First-principles data

When an O atom (neighbours Ga at 1.90 Å (which has 5 O), Zn at 1.92 Å (4 O), In at 2.12 Å (5 O)) in reduced-density amorphous InGaZnO₄ (ρ = 4.75 g cm⁻³) (melt-quench model no. 5, without defects, 1 eV smearing, energy calibration from the experimental ZnO peak position) is calculated with r2SCAN with half a core hole (remark: such values missed their lab check; a learned potential made the glass), the X-ray absorption onset E_onset at the O K edge (0.25 Mb criterion) is 531.80 eV, the O K-edge XAS centroid (528–548 eV) is 538.80 eV, the energy of the 1st of 4 peaks in the oxygen K-edge X-ray absorption spectrum is 534.3 eV, the O K-edge absorption peak energy (2nd of 4 peaks) is 537.1 eV, the O K-edge absorption peak energy (3rd of 4 peaks) is 540.2 eV and the energy position of peak 4 of 4 in the O K-edge X-ray absorption near-edge structure is 544.2 eV.